Q: What does DFT-PBEsol give for the (010) surface of B33 HfNi (9.7 Å thick)?
A: The DOS near E_F (about ±0.2 eV) is 0.745 states/eV per atom.

Q: What does DFT-PBE give for ordered Si0.5Sn0.375Ge0.125 (No. 42)?
A: The volume per atom is 26 Å³ per atom.

Q: What does DFT-PBEsol give for La4N3H3 (No. 10) (remark: doubtful)?
A: The electron effective mass is 0.57 mₑ.

Task: estimate the DFT (LDA) result for the neutral S vacancy (site 4 of 5) in ordered Cd0.2Mg0.8S (No. 8) (30-atom cell, chemical potentials of the pure elements) (remark: doubtful: it includes the strain energy of another functional's geometry).
Answer: formation energy 4.0 eV